Simulation summary

At the BLYP level, yttrium substituting for scandium (site 3 of 4) in Ga3Sc5 (C2/m, no. 12) (1 out of 20) shows a DOS near EF (about ±0.4 eV) of 0.963 states/eV per atom.
According to r2SCAN+rVV10, the (010) surface of Bi2FeHfO6 (P2_1/c, no. 14) (6.0 Å thin film) has a magnetic moment of 0.40 μB per atom.
At the MACE-MPA-0+D3(BJ) (machine-learned potential) level, antimony substituting for cadmium in Ag2CdSe4Si (I-42m, no. 121) (1 out of 4) shows a substitution energy E_sub of 1.71 eV.
At the hybrid DFT (HSE06) level, the (010) surface of BaCuScTe3 (P2_1/m, no. 11) (8.5 Å thin film) shows an electron affinity (EA) of 3.09 eV.
According to HSEsol, the (010) surface of Sc6SnZn5 (Cmmm, no. 65) (14.2 Å thin film) (remark: doubtful: it includes the strain energy of another functional's geometry) has a specific surface energy of 1.64 J/m².
At the DFT (r2SCAN) level, boron substituting for copper (site 1 of 2) in famatinite-type AsCu3Se4 (1 out of 12) shows an a-axis lattice constant of 5.613 angstrom, a cell parameter along the c axis of 10.73 angstrom, a doped-site bond distance d_avg, averaged over the 4 nearest neighbours of 2.047 angstrom and a change in cell volume per atom of -1.376 %.
According to DFT-PBEsol, Ag3AuTi4Zn8 (I4/mmm, no. 139) has a DOS near EF (about ±0.4 eV) of 0.921 states/eV per atom.
According to HSE06+D3, a two-dimensional structure of Br2ClIn (C2, no. 5) (2 ML) has an electron affinity (EA) of 4.00 eV.
At the r2SCAN+D3(BJ) level, Ge4Ir (P3_121, no. 152) shows a DOS near EF (about ±0.4 eV) of 0.213 states/eV per atom.
At the DFT (r2SCAN) level, copper substituting for nickel (site 3 of 3) in CoNiPt2 (Cm, no. 8) (1 out of 12) shows an a-axis lattice constant of 5.399 angstrom, a unit-cell edge length b of 5.401 angstrom, a cell parameter along the c axis of 11.26 angstrom, a doped-site bond distance d_avg, averaged over the 12 nearest neighbours of 2.668 angstrom and a change in cell volume per atom of 0.124 %.
According to DFT (LDA), a neutral scandium-on-zinc antisite (next to 8 Sc, 3 Si and 3 Zn) in Sc4SiZn3 (R-3m, no. 166) (32-atom simulation cell, with respect to the elemental phases) (remark: doubtful: it includes the strain energy of another functional's geometry) has a defect formation energy of 0.98 eV.
At the DFT (r2SCAN) level, a (100) slab of AsCdCs (~9 Å thick, indexed on the ordered crystal's axes, outermost As replaced by Sb) shows a VBM depth below vacuum of 2.97 eV.
According to MS1, a neutral tellurium-on-antimony antisite in a sheet of BiSbSnTe4 (28-atom simulation cell, with respect to the elemental phases) (remark: doubtful: it includes the strain energy of another functional's geometry) has a defect formation energy of 1.00 eV.
At the optPBE-vdW level, a neutral aluminum-site vacancy in Al2Pd3Y (P6_3/mmc, no. 194) (36-atom simulation cell, with respect to the elemental phases) (remark: doubtful: it includes the strain energy of another functional's geometry) shows a defect formation energy of 2.02 eV.
At the MS-PBEl level, Pt3CuAl2 (P4/mmm) shows a DOS near EF (about ±0.4 eV) of 0.312 states/eV per atom.
At the r2SCAN+D3(BJ) level, Nb2S7TeW2 (P3m1, no. 156) shows a formation energy per atom of -0.99 eV/atom.
At the DFT-PBEsol level, the (110) surface of MgSc2Mn (P4/mmm) (6.7 Å film) shows an average nearest-neighbour interatomic distance of 2.752 angstrom, a film thickness (nucleus to nucleus) of 4.582 angstrom and a shortest interatomic distance d_min of 2.520 angstrom.
According to HSE12, CoPdSi4 (R-3m, no. 166) has a DOS near EF (about ±0.4 eV) of 0.143 states/eV per atom.
At the SOGGA level, the (110) surface of Fe4NiPt3 (P4/mmm, no. 123) (7.5 Å thin film) (remark: doubtful: it includes the strain energy of another functional's geometry) shows a specific surface energy of 2.69 J/m².
According to DFT-PBEsol, a neutral nickel-site vacancy (next to 2 Ca and 10 Ni) in CaNi8 (I4/mmm, no. 139) (simulation box of 27 atoms) has a DOS near EF (about ±0.4 eV) of 1.536 states/eV per atom, a spin polarization near the Fermi level of -54.79 %, a net spin magnetization integrated over the cell of 10.94 μB and a maximum site-projected spin moment of 0.588 μB.
At the DFT (r2SCAN) level, tin substituting for gallium in Fe3Ga2 (R-3m, no. 166) (1 out of 14) (remark: doubtful: the reference from which the result counts may be unsound) shows a substitution energy E_sub of 0.91 eV.
At the DFT (r2SCAN) level, a neutral hafnium-on-aluminum antisite in Al2C5Hf2Ti2 (R-3m, no. 166) (simulation box of 33 atoms) shows an average displacement of first-nearest-neighbor atoms away from the defect site of 0.093 angstrom and a maximum change in position of a host atom of 0.138 angstrom.
At the PET-OMat-S (machine-learned potential) level, BrI5TiZr (Cm, no. 8) (remark: doubtful: it includes the strain energy of another functional's geometry) shows a ΔE_mix vs. Amm2 Zr2I5Br and Amm2 Ti2I5Br of -14.69 meV/atom.
According to SevenNet-l3i5 (machine-learned potential), a neutral germanium-on-selenium antisite in GeLa5Se4 (I4/m, no. 87) (30-atom simulation cell, with respect to the elemental phases) has a defect formation energy of 2.05 eV.
According to DFT (r2SCAN), NiWO4 (nickel(II) tungstate) (P2_1/c, no. 14) has a magnetic moment of 0.33 μB per atom.
At the r2SCAN+D3(BJ) level, AuMgSc2 (P4/mmm, no. 123) shows a DOS near EF (about ±0.4 eV) of 0.577 states/eV per atom.
At the DFT-PBEsol level, the (100) surface of Cd2MgO3 (Cmc2_1, no. 36) (10.5 Å thin film) shows a specific surface energy of 0.93 J/m².
According to DFT (LDA), a neutral boron-on-arsenic antisite in AsBGaP (R3m, no. 160) (biaxially strained by -1.2% in the (0001) plane (ordered-cell indices), supercell of 28 atoms, chemical potentials of the pure elements) has a defect formation energy of 2.54 eV.
According to DFT (r2SCAN), a neutral nickel-site vacancy (site 1 of 3) in Co5Ni3Pd4 (Cm, no. 8) (36-atom simulation cell, with respect to the elemental phases) (remark: doubtful: it includes the strain energy of another functional's geometry) has a defect formation energy of 1.35 eV.
At the rVV10 level, a neutral nickel-on-sulfur antisite in MnNiSTe (R3m, no. 160) (28-atom simulation cell, with respect to the elemental phases) shows a defect formation energy of 2.77 eV.
According to HISS, the (100) surface of Cd4MnS4Se (I-4, no. 82) (9.2 Å thin film) has a VBM depth below vacuum of 6.41 eV.
According to DFT (r2SCAN), the (10-10) surface of Al6MnSi2 (P-62m, no. 189) (17.7 Å thin film) has a specific surface energy of 0.93 J/m².